Calculated properties

alpha-quartz SiO2 [P3221], C on Si's site next to interstitial K | DFT-HSE06 (remark: the host may rearrange around C_Si–K_i(-1); some electrons of C_Si(-2) may be the host's own; the host may rearrange around C_Si(-2); the host may rearrange around K_i(-1)) | Eb (Fermi level at the conduction band minimum, energy cost of separating the pair) 1.87 eV
wurtzite AlN, S_N-Ca_Al pair | DFT-HSE06 | Eb (Fermi level at the valence band maximum, energy cost of separating the pair) -0.13 eV | Eb (Fermi level in the middle of the gap, energy cost of separating the pair) 0.41 eV | Eb (Fermi level at the conduction band minimum, energy cost of separating the pair) 0.11 eV | Eb (neutral pair from neutral constituents, energy cost of separating the pair) 4.68 eV
α-quartz GeO₂ [P3₁21], V_Ge-Si_Ge pair | PBE0 (remark: the host may rearrange around Si_Ge–v_Ge(-2); Si_Ge–v_Ge can rearrange into a lower defect; v_Ge can rearrange into a lower defect) | Eb ((Si_Ge-V_Ge)²⁻ formed from Si_Ge⁰ + V_Ge²⁻, energy cost of separating the pair) -0.16 eV
monoclinic HfO2 [P21/c], Sr on Hf's site next to Zr on Hf's site | PBE0 (remark: the host may rearrange around Sr_Hf–Zr_Hf(+1); the host may rearrange around Sr_Hf(+1)) | Eb ((Sr_Hf-Zr_Hf)⁺ formed from Sr_Hf⁺ + Zr_Hf⁰, energy cost of separating the pair) -0.33 eV
alpha-Al2O3 [R-3c], La on Al's site next to Ti on Al's site | DFT-HSE06 | Eb (Fermi level at the valence band maximum, energy cost of separating the pair) -0.28 eV | Eb (Fermi level in the middle of the gap, energy cost of separating the pair) 0.33 eV | Eb (Fermi level at the conduction band minimum, energy cost of separating the pair) 0.33 eV | Eb (neutral pair from neutral constituents, energy cost of separating the pair) 0.14 eV
zinc-blende InP [F4̄3m], V_In-N_P pair | DFT-HSE06 (remark: N_P–v_In(+1) can rearrange into a lower defect; the host may rearrange around N_P–v_In(+1); N_P–v_In can rearrange into a lower defect; v_In can rearrange into a lower defect) | Eb (Fermi level in the middle of the gap, energy cost of separating the pair) 0.47 eV
β-Ga₂O₃ [C2/m], V_O-S_O pair | PBE0 (remark: S_O–v_O(+6) may not be converged; the host may rearrange around S_O–v_O(+6); S_O(+4) may not be converged; the host may rearrange around S_O(+4)) | Eb ((S_O-V_O)⁶⁺ formed from S_O⁴⁺ + V_O²⁺, energy cost of separating the pair) -1.87 eV
fluorite CaF₂, Hᵢ-V_F pair | DFT-r2SCAN (remark: the atom fills the vacancy) | Eb ((V_F-Hᵢ)⁰ formed from V_F⁺ + Hᵢ⁻, energy cost of separating the pair) 2.32 eV
zinc-blende GaAs [F-43m], Be on Ga's site next to Si on Ga's site | DFT-HSE06 | Eb ((Be_Ga-Si_Ga)⁰ formed from Be_Ga⁻ + Si_Ga⁺, energy cost of separating the pair) 0.28 eV
4H-SiC [P63mc], As on Si's site next to Si on C's site | DFT-HSE06 (remark: As_Si–Si_C(+1) can rearrange into a lower defect; As_Si–Si_C can rearrange into a lower defect) | Eb ((As_Si-Si_C)⁺ formed from As_Si⁺ + Si_C⁰, energy cost of separating the pair) 0.65 eV
2H-MoS₂ [P6₃/mmc], Ti_Mo-C_S pair | DFT-HSE06 | Eb ((C_S-Ti_Mo)⁰ formed from C_S⁰ + Ti_Mo⁰, energy cost of separating the pair) 0.21 eV | Eb ((C_S-Ti_Mo)⁻ formed from C_S⁰ + Ti_Mo⁻, energy cost of separating the pair) 0.11 eV | Eb ((C_S-Ti_Mo)²⁻ formed from C_S⁰ + Ti_Mo²⁻, energy cost of separating the pair) -0.09 eV
rhombohedral LaAlO3 [R-3c], Sr on La's site next to a vacancy of Al | DFT-HSE06 (remark: the host may rearrange around Sr_La–v_Al(+1); a lower state of Sr_La–v_Al(+1) may be missing; the host may rearrange around v_Al(+2); a lower state of v_Al(+2) may be missing) | Eb ((Sr_La-V_Al)⁺ formed from Sr_La⁻ + V_Al²⁺, energy cost of separating the pair) 1.15 eV
monoclinic ZrO2 [P21/c], Nb on Zr's site next to Sr on Zr's site | DFT-r2SCAN | Eb ((Nb_Zr-Sr_Zr)⁻ formed from Nb_Zr⁺ + Sr_Zr²⁻, energy cost of separating the pair) 0.56 eV | Eb ((Nb_Zr-Sr_Zr)²⁻ formed from Nb_Zr⁰ + Sr_Zr²⁻, energy cost of separating the pair) 0.19 eV | Eb ((Nb_Zr-Sr_Zr)³⁻ formed from Nb_Zr⁻ + Sr_Zr²⁻, energy cost of separating the pair) -0.21 eV
wurtzite BeO [P63mc], vacancy of O next to a vacancy of O | PBE0 | Eb ((V_O-V_O)²⁺ formed from V_O⁺ + V_O⁺, energy cost of separating the pair) 0.15 eV | Eb ((V_O-V_O)⁺ formed from V_O⁰ + V_O⁺, energy cost of separating the pair) 0.23 eV | Eb ((V_O-V_O)⁰ formed from V_O⁰ + V_O⁰, energy cost of separating the pair) 0.16 eV | Eb ((V_O-V_O)⁻ formed from V_O⁻ + V_O⁰, energy cost of separating the pair) 0.92 eV | Eb ((V_O-V_O)²⁻ formed from V_O²⁻ + V_O⁰, energy cost of separating the pair) 1.22 eV
romarchite (SnO), Na_Sn-F_O pair | DFT-HSE06 | Eb ((F_O-Na_Sn)⁰ formed from F_O⁺ + Na_Sn⁻, energy cost of separating the pair) 0.54 eV
ordered Hf₀.₅Zr₀.₅O₂ [Pc], W_Hf-Mg_Hf pair, modeled as an ordered alloy | DFT-HSE06 (remark: the host may rearrange around Mg_Hf–W_Hf(+3); the host may rearrange around Mg_Hf(+1); a lower state of Mg_Hf(+1) may be missing) | Eb ((Mg_Hf-W_Hf)³⁺ formed from Mg_Hf⁺ + W_Hf²⁺, energy cost of separating the pair) 0.15 eV